Calculated properties

compound	system	method	remark	result
otherwise clean Si(001)-2×1 with one Ge atom substituted at the nearest equivalent top-layer site that is not bonded to the site	reaction BH2* → BH* + H* (decomposition of an adsorbed fragment; the group's H moves to a surface Si atom that is three or more bonds from its site, and its B atom bonds to a surface Si atom that is two bonds from its site) at the two atoms of one dimer (Si-BH2 and Si-H), 2.36 nm² slab cell	RPBE//r²SCAN+rVV10	not checked against measurements; a bare dimer is flat rather than buckled in some state; the surface rearranged as it relaxed	reaction energy, E(products) − E(reactants) -0.27 eV; best-site reaction energy to the product, among the sites sampled -0.64 eV
elementary step *SiClI2 → *SiClI + *I on the Si/Ti-terminated (131) facet of TiSi2 (C54 structure, a < b < c)	-	optB88-vdW//rev-vdW-DF2	not checked against measurements	energy of reaction with all species adsorbed separately -1.11 eV
hydrogenated a-SiC containing 42 atom % H (Si40C44H60 supercell)	reaction Si-Si + H2 → Si-H + H-Si of one molecule with one Si-Si bond, for one 2.41 Å bond taken as typical, between an attacked Si with 3 C and 1 Si nearest neighbours and a leaving Si with 3 C and 1 Si at 100°, 104° and 118° to the bond	rev-vdW-DF2 on r²SCAN+rVV10 geometries	the same calculation in r2SCAN+rVV10 missed its lab check on reaction energies; the glass is a bond-switching model	energy of reaction from the separated gas molecule and glass, negative when energetically favored 0.33 eV
reaction Ru(Cp)* + O* → Ru(cyclo[CCHCHCHCH])* + OH* on Ru(0001)	-	rev-vdW-DF2	this method puts whole depositions too far uphill	energy of reaction with all species adsorbed separately 0.55 eV
the reaction CH3OH* → CH3O* + H* on Mo(110) precovered with 2.3 (Cp) per nm²	1.75 nm² cell	r²SCAN+rVV10//rev-vdW-DF2	not checked against measurements	energy of reaction with all species adsorbed separately -1.67 eV
Si(001)-(2×1):H surface, apart from the reacting sites	reaction GaCl3(g) → GaCl2* + Cl* (dissociative adsorption) at the two atoms of one dimer (bare Si and bare Si), 2.36 nm² slab cell	rev-vdW-DF2//r²SCAN+rVV10	not checked against measurements	overall reaction energy, from the separated reactants to the product -2.67 eV
hydrogen transfer from adsorbed Mo(OH) to the Si-terminated (10-11) surface of hexagonal MoSi2 to form adsorbed MoO	-	optB88-vdW//rev-vdW-DF2	this method puts whole depositions too far uphill	energy of reaction with all species adsorbed separately -0.52 eV
AlN(0001), with NH2 on three in four of the top Al atoms and NH3 on the rest, carrying the product of N-H* + RuO4 → N-RuO3(OH)*	reaction RuO3(OH)* + H2 → RuHO2(OH)2*, lateral cell area: 1.00 nm²	optB88-vdW//r²SCAN+rVV10	not checked against measurements; other bonds change too; the polar slab has an unscreened field; the reference surface relaxed to a lower form; the surface rearranged as it relaxed	reaction energy to the adsorbed products, relative to the separated reactants 0.60 eV
the reaction H2O2* + Cl* → OOH* + HCl* on Ir(111)	-	r²SCAN+rVV10//rev-vdW-DF2	not checked against measurements	energy of reaction with all species adsorbed separately 1.30 eV
splitting of chemisorbed SiFI3 into adsorbed SiI3 and a fluorine adatom on Si-terminated WSi2(112) with the tetragonal structure	-	rev-vdW-DF2	not checked against measurements	energy of reaction with all species adsorbed separately -1.45 eV
H2* → 2 H* on PF3-precovered Rh(111) (3.0 PF3/nm²)	simulation cell of 1.01 nm² in the surface plane	RPBE//rev-vdW-DF2	not checked against measurements; it may split as it lands	energy of reaction with all species adsorbed separately -0.47 eV
the reaction SiF3N(CH3)2* → SiF2N(CH3)2* + F* on Si-terminated NbSi2(10-12)	-	rev-vdW-DF2	not checked against measurements	energy of reaction with all species adsorbed separately -0.82 eV